[r2SCAN] Cs3K2AgSb2 (R-3m, No. 166), biaxially strained by -1.2% in the (10-10) plane: E_strain = 1.525 meV per atom, average in-plane normal stress (+ tensile, − compressive) = -0.451 GPa